Calculations on substitutional niobium (Nb_Ge) in diamond-cubic Ge (Fd3̄m) (charge state +1, off-site Nb (interstitial–vacancy-like), free-carrier scattering neglected, defect concentration 1×10²⁰ cm⁻³) with PBEsol (partly with r2SCAN force constants) + T-matrix and Boltzmann transport (remark: the same calculation in r2SCAN missed its lab check on dopants that give free carriers; rough, as its electronic state depends on the k-points; the host's gap nearly or wholly closes in this functional; rough, as an atom is too loosely held to be harmonic; the force constants are rough; sensitive to a small gap between the defect's levels) yield a lattice thermal conductivity at 200 K of 23.7 W/(m K), a lattice thermal conductivity at 400 K of 14.8 W/(m K) and a lattice thermal conductivity at 600 K of 11.0 W/(m K).